LBO (LBO) [Pna2₁] by r²SCAN → bulk over shear modulus 1.79, longitudinal sound speed 7.88 km/s, transverse sound speed 4.46 km/s, mean sound speed 4.95 km/s, Debye temperature 712 K, minimum lattice thermal conductivity 2.2 W/(m K)
trigonal TaNbC [P3m1] by r²SCAN → resistivity times mean free path along worst axis 25.8 ×10⁻¹⁶ Ω m²